Calculated properties

[DFT (r2SCAN)] Mn substituting for Ni at the coincidence interface of Si-terminated NiSi2(111) with Ti-terminated TiN(111), substituting for Ni 1.7 Å from the interface plane, one solute atom per 0.88 nm², matched at 7:12 surface cells, rotated by 10.9°, TiN strained by -2.8% and -2.8% (remark: not checked against measurements; an idealized interface, with no sites tried inside the TiN): segregation energy from a substitutional site in bulk NiSi2 (negative if bound) = 0.61 eV
[DFT (r2SCAN)] cubic Sc₂O₃, Ptᵢ migration, path: the lowest for long-range travel, charge +2 (remark: not checked against measurements): migration barrier = 1.35 eV
[rev-vdW-DF2//r2SCAN+rVV10] hydroxylated (0001) surface of hexagonal La₂O₃ with 10.0 OH groups per nm², reaction OH* + H2S → SH* + H2O (surface group's replacement), 1.20 nm² supercell (remark: not checked against measurements): adsorption energy before reaction (negative if bound) = -0.40 eV
[r2SCAN+rVV10] polar orthorhombic (Pca21) HfO2 with Nd on 6.25% of the cation sites and compensating vacancies on 1.56% of the O sites, (111) film at -2% biaxial strain, one quasi-random Hf30Nd2O63 cell, uniform polarization reversal with oxygen crossing the cation planes, through Pbcm (remark: not checked against measurements): switching barrier = 142.2 meV per formula unit, energy of the reversed state relative to the start, with the dopants left in place = 10.2 meV per formula unit, spontaneous polarization (half the charge switched along c) = 65.3 μC/cm², spontaneous polarization (normal to the film) = 39.0 μC/cm²
[hybrid DFT (HSE06)] bixbyite Y₂O₃, Ptᵢ migration, path: the lowest for long-range travel, charge 0 (remark: not checked against measurements): migration barrier = 1.57 eV, migration volume (positive if pressure raises the barrier) = -8.1 Å³, slope of the migration barrier with tensile biaxial strain in the (001) plane (minimum over orientations) = 11 meV/%, slope of the migration barrier with tensile biaxial strain in the (001) plane (maximum over orientations) = 139 meV/%, slope of the migration barrier with tensile strain under uniaxial stress along [110] (minimum over orientations) = -76 meV/%, slope of the migration barrier with tensile strain under uniaxial stress along [110] (maximum over orientations) = 140 meV/%
[rev-vdW-DF2] *CH₃CH₂CH₃ → *CH₃CH₂CH₂ + *H on the Co/Si-terminated CoSi₂(110) facet (remark: this method missed its lab check): activation barrier from the adsorbed reactant = 0.99 eV, energy of the transition state relative to the gas-phase reactant = 0.61 eV
[DFT (r2SCAN)] amorphous In-Ga-Zn oxide (In:Ga:Zn = 2:3:1), In atom (bonded to 5 O; to 6 O without the defect; 2.92 Å from the defect) at an O vacancy (charge +2; the missing O was bonded to 1 In and 2 Ga; nearest metals Ga at 1.9 Å, In at 2.0 Å, Ga at 2.2 Å, In at 2.9 Å and Ga at 3.6 Å) (remark: not checked against measurements; a learned potential made the glass; includes a lasting rearrangement of the glass; without the cell's charged background, about 0.2 eV higher per unit of positive charge; with the core hole its sign may differ): initial-state In 1s binding-energy shift (relative to its element's mean in the defect-free film) = 0.09 eV, initial-state In 1s binding-energy shift (relative to the same atom without the defect) = 0.07 eV
[r2SCAN+rVV10] SiMe2(NMe2)2 adsorbed on bare β-Si3N4(0001), intact molecule, surface coverage 0.67 nm^-2 (remark: the surface is metastable, as it has a lower form; at best metastable, as a reacted form is lower in r2SCAN+rVV10): net Bader charge on the adsorbate = 0.00 e, vacuum level shift on adsorption = -1.43 eV
[DFT-PBEsol] clean Si₀.₂₅Ge₀.₇₅(001)-2×1 slab, band of the symmetric As-H stretch of AsH2 bonded to Si (one mode per cell) at the reacting site after the step AsH3(g) → AsH2* + H* (at the two atoms of one dimer (bare Si and bare Si)), 2.5 nm² surface cell (remark: the product may have lower forms): mean length of the stretching bonds = 1.536 Å
[r2SCAN-D4/SMD//B3LYP-D4] the aqueous cleavage of the Ge-Ge bond of Ge(GeH3)3-GeH3 (a cluster model of germanium) by water (helped by H3PO4), 3 further explicit waters, etchant at 1 mol/L, direct path with no adduct (remark: this method missed its lab check; ωB97M-V's barriers for Ge and SiGe are far above those from measured etch rates): Gibbs energy barrier at 25 °C (largest rise from the reactants or any minimum reached first) = 182.2 kJ/mol, log10 of the Eyring rate per bond in s⁻¹ (25 °C, 1 mol/L of etchant) = -19.1
[hybrid DFT (HSE06)] Ga vacancy near the interface of a HfO₂ layer on a GaN(0001) substrate, 6.1 Å inside GaN from its Ga-polar (0001) interface with HfO₂ (interface 1), bonded to 4 N (remark: one site in one model; the defect moves or rebonds away from this site; this method missed its lab check): isotropic N-14 hyperfine coupling of the atom with the most spin (charge state +2) = 55.2 MHz
[HSE06 ΔSCF on r2SCAN+rVV10 geometries] bare wurtzite ZnO(101̄0) surface, surface Zn atom (bonded to 3 O, and to S of the adsorbate; 0.2 Å above the adsorbate-free surface's top heavy atom) beside reacted EtSH (split into C2H5S (on Zn) and H (on O)), adsorbate coverage of 0.75 per nm² (remark: its lab check passed, but had no case like this; its calibration, in a metal, may not carry over; other products may be lower): core-level Zn 2p3/2 binding energy (from the vacuum level of the adsorbate-free surface, calibrated to one measured line) = 1026.00 eV
[hybrid DFT (HSE06)] monoclinic ZrO₂, Ga_Zr–Ta_Zr complex, charge +1, spin 1/2, about C1 symmetry, nucleus: Zr with 7 O at 2.04 to 2.27 Å, 2.27 Å from the atom with the most spin (remark: a lower, rearranged state exists; the isotropic part is numerically unsure by about 3 MHz; the isotropic part lacks core polarization): principal ⁹¹Zr hyperfine value (smallest in size) = 8.55 MHz, principal ⁹¹Zr hyperfine value (middle in size) = 9.25 MHz, principal ⁹¹Zr hyperfine value (largest in size) = 10.8 MHz
[DFT-PBEsol] bulk diffusion of Hf in fcc Rh (remark: the same calculation in r2SCAN missed its lab check): activation energy including any defect formation = 3.87 eV
[r2SCAN+rVV10] ZrO₂ in the tetragonal P42/nmc structure with Ga replacing 6.25% of the cations, charge-balanced by vacancies on 1.56% of the O sites, +3% biaxial strain relative to the polar phase's (111) plane, lowest-energy orientation for this phase, one Zr₃₀Ga₂O₆₃ SQS cell (remark: this method missed its lab check; the polar phase is strongly distorted; the tetragonal cell is distorted, and is tetragonal only on average): energy relative to the polar Pca21 film = -6.2 meV per formula unit
[r2SCAN with half a core hole] amorphous indium-gallium oxide (3:1 In:Ga), O atom (neighbours Ga at 1.86 Å (which has 5 O), In at 2.02 Å (4 O), In at 2.20 Å (6 O)), pristine, quenched model 7, 1 eV broadening, energies calibrated against the measured ZnO peak (remark: such values missed their lab check; a learned potential made the glass): onset of the O K-edge absorption (where the cross-section reaches 0.25 Mb) = 531.16 eV, centroid of the O K-edge absorption (over 528 to 548 eV) = 538.68 eV, peak energy of the O K-edge absorption (1st of 3 peaks) = 533.5 eV, peak energy of the O K-edge absorption (2nd of 3 peaks) = 536.7 eV, peak energy of the O K-edge absorption (3rd of 3 peaks) = 540.5 eV
[DFT (r2SCAN)] F at the Σ9 (114)[1-10] symmetric tilt grain boundary in fcc Cu, most stable site, one solute atom per 1.08 nm²: shortest F-Cu distance from the solute = 2.26 Å, Bader charge of the F solute = -0.76 e, Voronoi volume of the F solute = 11.6 Å³
[r2SCAN with HSE06 band edges] ordered inverse spinel SnZn₂O₄ (P4₁22), Al_Sn, dopant-favourable growth limit, (Δμ_Al, Δμ_Sn) = (-6.85, -3.41) eV with respect to the elements (remark: not checked against measurements): formation energy with Fermi level at valence band top (charge +1) = 1.29 eV, formation energy with Fermi level at valence band top (charge 0) = 1.82 eV, formation energy with Fermi level at valence band top (charge -1) = 3.08 eV, formation energy with Fermi level in mid gap = 1.44 eV
[B3LYP-D4/C-PCM with no outer waters] La(C₂HO₄)(H₂O)₇²⁺ (aq), capped square antiprismatic, singlet, ligand bound by 2 carboxyl O, protonated at carboxyl O; ligand, in any protonation state: oxalate: highest harmonic wavenumber = 3844 cm-1
[harmonic transition-state theory on optB88-vdW//rev-vdW-DF2] the reaction O2* → 2 O* on Ir(111) precovered with 7.8 Cl per nm², 1.03 nm² cell (remark: the same calculation in rev-vdW-DF2 missed its lab check on clean surfaces' barriers; the layer rearranges into a higher form than its reference, and a lower one may exist; the search may have missed a lower arrangement of the layer): log10 of the forward rate constant in s⁻¹ (200 °C) = 11.8, log10 of the forward rate constant in s⁻¹ (300 °C) = 12.1, log10 of the forward rate constant in s⁻¹ (400 °C) = 12.2, log10 of the backward rate constant in s⁻¹ (300 °C, per site at unit coverages) = 2.4
[hybrid DFT (HSE06)] interstitial O near the interface of Al2O3 on cation-terminated In0.5Ga0.5As(001), 0.7 Å into the In0.5Ga0.5As from interface 2, the lower cation-terminated (001) face of In0.5Ga0.5As against Al2O3, bonded to 1 As + 1 In at charge +2, bonded to 1 Al + 1 Ga + 1 In at charge -2 (remark: one site in one model; the defect moves or rebonds away from this site; its depth differs with its charge; this method missed its lab check): isotropic As-75 hyperfine coupling of the atom with the most spin (charge state -1) = -10.4 MHz
[r2SCAN on PBEsol geometries] a-Ta₇₂Si₁₈C₁₀, generated by melt quenching (remark: a learned potential made the glass): rough share of the projected density of states at the Fermi level (on Ta) = 97 %, rough share of the projected density of states at the Fermi level (on Si) = 2 %, rough share of the projected density of states at the Fermi level (on C) = 1 %
[rev-vdW-DF2] MoH2Cp2 adsorbed on Mo(110) precovered with 11.4 O per nm², supercell area of 1.75 nm² (remark: an adsorbate's ring lies on the surface, and has nearly left its metal; the layer has a lower arrangement that the search missed): net Bader charge on the adsorbate = -0.17 e, work function change on adsorption = -1.20 eV
[r2SCAN+rVV10] acetic acid adsorbed on hydroxylated MgO(111), with 13.1 bridging OH per nm², coverage 1.09 per nm², intact: deformation energy of the surface = 0.37 eV, deformation energy of the adsorbate = 0.36 eV, interaction energy of the deformed adsorbate and surface = -1.62 eV, nonlocal dispersion term of the adsorption energy = -0.19 eV